Simulation summary

Compound; Symmetry; Functional; Remark; Magnetic moment [Bohr magnetons per atom]
CsRh₄Ge₃; P4/mmm, #123; PBEsol; -; 0.00
Ta₃₆AuSi₁₇C₁₈; P6̄m2, #187; r2SCAN; -; 0.00
Hg₄Ge₂₃; Pm3̄n, #223; r2SCAN+rVV10; -; 0.00
TaW₂Ir; P4/nmm, #129; r2SCAN; -; 0.00
CsPaO3; Pm-3m; r2SCAN; -; 0.00
Sc₃SeS; P4/nmm, #129; r2SCAN+D4; the magnetic order is undecided; 0.00
NaC₂H; Pbcm, #57; r2SCAN+rVV10; -; 0.00
Nb₆I₁₃F; Cc, #9; r2SCAN+rVV10; -; 0.00
Li₃Y₄AgSe₈; R3̄m, #166; r2SCAN; -; 0.00
Ti₅N₆; Cmc2₁, #36; r2SCAN; -; 0.00
Co2Sn3Te3; R-3; r2SCAN+rVV10; -; 0.00
Ba₂IrPd; P3̄m1, #164; r2SCAN; -; 0.00
EuCu₁₆Cd₇Sn₈Te₂₄S₈; Cm, #8; r2SCAN+rVV10; the magnetic order is undecided; 0.11
zinc-blende BSb; -; HSE06; -; 0.00
YbY2HfSe6; R3; r2SCAN; -; 0.00
Ag15Cd4O20; R3c; r2SCAN; -; 0.00
TaMoC₂; P4/mmm, #123; r2SCAN; -; 0.00
NaLaYAl₇C₇; P3m1, #156; r2SCAN; -; 0.00
BeSnAs₂; P4̄m2, #115; r2SCAN; -; 0.00
Nd2Te3; Pnma; r2SCAN; 4f moments left out; 0.00
Rb₂GaSb₂; Pnma, #62; r2SCAN+rVV10; -; 0.00
Mg₂CdB₃₀C₆N₂₄; P3̄, #147; r2SCAN; -; 0.00
TlFe(CO3)(TeO3); P1; r2SCAN+U+rVV10; -; 0.00
Li₃NbO₄; I4̄2m, #121; r2SCAN; -; 0.00
ZrFeSi; Pnma; PBEsol; -; 0.00
La₃Bi₅O₈I₄Cl₄; Cmm2, #35; r2SCAN+rVV10; -; 0.00
Mg₃RuW₄O₁₆; P1̄, #2; r2SCAN+U; -; 0.00
TlF; Pm3̄m, #221; r2SCAN; -; 0.00
Cr₃Si₅B; Cmcm, #63; PBEsol; -; 0.00
CaTi₅O₁₁; Pnma, #62; r2SCAN; -; 0.00
Ta₂Nb₂Ge₂C₃; P3̄m1, #164; r2SCAN; -; 0.00
Bi₂OF₄; Cmcm, #63; r2SCAN; -; 0.00